DFT results

Calculations on the reaction SiH(NMe2)3 → Si(NMe2)3* + H* (SiH(NMe2)3 = tris(dimethylamino)silane) at a full inhibitor layer of aniline (bound by aniline → C6H6N* + ½ H2; 2.7 per nm²), less one molecule per cell, on bare (110) face of tungsten (at a gas pressure of 10 Pa, in a 1.48 nm² simulation cell) with transition-state theory on r2SCAN+rVV10 (remark: not checked against measurements; assumes that the H is carried off; with estimated vibrations) yield a log10 of the net rate per site in s⁻¹ at 150 °C, ignoring competing reactions of 3.3, a log10 of the net rate per site in s⁻¹ at 250 °C, ignoring competing reactions of 1.9 and a log10 of the net rate per site in s⁻¹ at 350 °C, ignoring competing reactions of 1.0.

Calculations on the reaction F* + Hf(NEtMe)4 → NEtMe* + HfF(NEtMe)3 (Hf(NEtMe)4 = tetrakis(ethylmethylamido)hafnium) on amorphous HfO2 slab terminated by 6.7 F per nm² (at a gas pressure of 10 Pa, in a 1.19 nm² simulation cell) with transition-state theory on rev-vdW-DF2//r2SCAN+rVV10 (remark: this method missed its lab check on sticking probabilities; a higher saddle may lie on the way; crowded by its periodic images; one patch of a glass that a learned potential made; the product can fall back, so it assumes a further step that takes 1 s; the slab has a lower form) yield a log10 of the net rate per site in s⁻¹ at 150 °C, ignoring competing reactions of 1.2, a log10 of the net rate per site in s⁻¹ at 250 °C, ignoring competing reactions of 4.0, a log10 of the net rate per site in s⁻¹ at 350 °C, ignoring competing reactions of 3.4 and a log10 of the net rate per site in s⁻¹ at 450 °C, ignoring competing reactions of 1.9.

Calculations on the reaction N-H* + SiHCl3 → N-SiHCl2* + HCl on amorphous Si3N4, surface groups: 4.3 NH2/nm² + 4.3 NH/nm² (at a gas pressure of 10 Pa, in a 1.16 nm² simulation cell) with transition-state theory on rev-vdW-DF2//r2SCAN+rVV10 (remark: this method missed its lab check on sticking probabilities; a lower path may exist; an adduct forms first, over the path's highest saddle; includes a surface proton's move; its edge-sharing tetrahedra may be unusually reactive; one patch of a glass that a learned potential made; the adsorbed by-product has given its proton to another atom; the slab has a lower form) yield a log10 of the net rate per site in s⁻¹ at 150 °C, ignoring competing reactions of 0.2, a log10 of the net rate per site in s⁻¹ at 250 °C, ignoring competing reactions of 0.0, a log10 of the net rate per site in s⁻¹ at 350 °C, ignoring competing reactions of -0.1 and a log10 of the net rate per site in s⁻¹ at 450 °C, ignoring competing reactions of -0.2.

Calculations on the reaction [C5H8O2]H* + RuO4 → [C5H8O2]ORuO2(OH)* at a full inhibitor layer of pivalic acid (bound by tBuCOOH → C5H9O2* + ½ H2; 3.9 per nm²) on clean TiN(100) (at a gas pressure of 10 Pa, in a 1.78 nm² simulation cell) with transition-state theory on optB88-vdW//r2SCAN+rVV10 (remark: not checked against measurements; an unconfirmed saddle; each molecule is taken to wait as the bound ion; its electronic state is in doubt; the adsorbed precursor is ionized, so this holds only at about one per cell; the reference layer relaxed to a lower form; with estimated vibrations) yield a log10 of the net rate per site in s⁻¹ at 250 °C, ignoring competing reactions of -5.8.

With transition-state theory on r2SCAN+rVV10, we obtain for the reaction Hf(NMe2)4 → Hf(NMe2)3* + NMe2* (Hf(NMe2)4 = tetrakis(dimethylamido)hafnium) at a full inhibitor layer of 1-hexene (bound by BuCHCH2 → C6H11* + ½ H2; 4.4 per nm²) on bare (0001) face of ruthenium (at a gas pressure of 10 Pa, in a 1.57 nm² simulation cell) (remark: not checked against measurements; from a constrained structure, not a true saddle; the final products' energy is unknown; with estimated vibrations) a log10 of the net rate per site in s⁻¹ at 150 °C, ignoring competing reactions of -51.4, a log10 of the net rate per site in s⁻¹ at 250 °C, ignoring competing reactions of -42.9 and a log10 of the net rate per site in s⁻¹ at 350 °C, ignoring competing reactions of -37.0.

With transition-state theory on r2SCAN+rVV10, we obtain for the reaction CoCp(CO)2 → Co(CO)2* + C5H5* (CoCp(CO)2 = dicarbonyl(cyclopentadienyl)cobalt) at a full inhibitor layer of acetylacetone (enol) (bound by Hacac → C5H7O2* + ½ H2; 2.7 per nm²), less one molecule per cell, on bare (0001) face of cobalt (at a gas pressure of 10 Pa, in a 1.47 nm² simulation cell) (remark: not checked against measurements; from a constrained structure, not a true saddle; other bonds change too; the product can fall back, so it assumes a further step that takes 1 s; with estimated vibrations) a log10 of the net rate per site in s⁻¹ at 150 °C, ignoring competing reactions of -7.8, a log10 of the net rate per site in s⁻¹ at 250 °C, ignoring competing reactions of -6.2 and a log10 of the net rate per site in s⁻¹ at 350 °C, ignoring competing reactions of -5.2.

With transition-state theory on rev-vdW-DF2//r2SCAN+rVV10, we obtain for the reaction MoO2Cl2 → MoO2Cl* + Cl* at a full inhibitor layer of butanethiol (bound by BuSH → C4H9S* + ½ H2; 5.6 per nm²) on bare (110) face of copper (at a gas pressure of 10 Pa, in a 1.08 nm² simulation cell) (remark: not checked against measurements; from a constrained structure, not a true saddle; the inhibitors move aside, over an unknown barrier; the product can fall back, so it assumes a further step that takes 1 s; the top may be a constrained point on the way into the layer; with estimated vibrations) a log10 of the net rate per site in s⁻¹ at 250 °C, ignoring competing reactions of -19.0, a log10 of the net rate per site in s⁻¹ at 400 °C, ignoring competing reactions of -14.9 and a log10 of the net rate per site in s⁻¹ at 550 °C, ignoring competing reactions of -13.8.

Calculations on the reaction Si-H* + RuO4 → Si-(RuO4·H)* on α-cristobalite SiO2(101) slab with 4.9 Si-H terminations per nm² of surface (at a gas pressure of 10 Pa, in a 1.63 nm² simulation cell) with transition-state theory on HSE06-D3(BJ)//r2SCAN+rVV10 (remark: r2SCAN+rVV10 missed its lab check on sticking probabilities; a lower, reacted state exists) yield a log10 of the net rate per site in s⁻¹ at 150 °C, ignoring competing reactions of 0.1, a log10 of the net rate per site in s⁻¹ at 250 °C, ignoring competing reactions of 0.3, a log10 of the net rate per site in s⁻¹ at 350 °C, ignoring competing reactions of 0.4 and a log10 of the net rate per site in s⁻¹ at 450 °C, ignoring competing reactions of 0.5.

With transition-state theory on rev-vdW-DF2//r2SCAN+rVV10, we obtain for the reaction [C4H10O3P]* + Ru(tmm)(CO)3 → [C4H10O3P]Ru(tmm)(CO)2* + CO (Ru(tmm)(CO)3 = tricarbonyl(trimethylenemethane)ruthenium) at a full inhibitor layer of butylphosphonic acid (bound by BuPO3H2 → PC4H10O3* + ½ H2; 4.8 per nm²), less one molecule per cell, on bare (111) face of platinum (at a gas pressure of 10 Pa, in a 1.67 nm² simulation cell) (remark: not checked against measurements; from a constrained structure, not a true saddle; the reference layer relaxed to a lower form; with estimated vibrations) a log10 of the net rate per site in s⁻¹ at 150 °C, ignoring competing reactions of -17.2, a log10 of the net rate per site in s⁻¹ at 250 °C, ignoring competing reactions of -14.3 and a log10 of the net rate per site in s⁻¹ at 350 °C, ignoring competing reactions of -12.3.

With transition-state theory on HSE06-D3(BJ)//r2SCAN+rVV10, we obtain for the reaction MoCl4* + H2 → MoHCl3* + HCl on amorphous WO3 with 4.1 OH per nm² (a model of tungsten's native oxide), carrying the product of O-H* + MoCl5 → O-MoCl4* + HCl (1.46 nm² cell, gas at 10 Pa) (remark: not checked against measurements; one patch of a glass that a learned potential made; the precursor's own reaction is doubtful) a log10 of the net rate per site in s⁻¹ at 150 °C, ignoring competing reactions of -8.4, a log10 of the net rate per site in s⁻¹ at 250 °C, ignoring competing reactions of -6.2, a log10 of the net rate per site in s⁻¹ at 350 °C, ignoring competing reactions of -4.7 and a log10 of the net rate per site in s⁻¹ at 450 °C, ignoring competing reactions of -3.6.

Calculations on the reaction hexyne → C6H9* + H* (by C-H scission, with the H going to the surface's N; hexyne = 3-hexyne) on bare cubic TaN(100), distorted (1.54 nm² cell, gas at 10 Pa) with transition-state theory on r2SCAN+rVV10 (remark: this method missed its lab check on sticking probabilities; a structure isn't fully relaxed; other bonds change too; the ideal slab's distortion is peculiar to this cell; the product can fall back, so it assumes a further step that takes 1 s; with estimated vibrations) yield a log10 of the net rate per site in s⁻¹ at 150 °C, ignoring competing reactions of -3.5, a log10 of the net rate per site in s⁻¹ at 250 °C, ignoring competing reactions of -2.5, a log10 of the net rate per site in s⁻¹ at 350 °C, ignoring competing reactions of -2.4 and a log10 of the net rate per site in s⁻¹ at 450 °C, ignoring competing reactions of -2.2.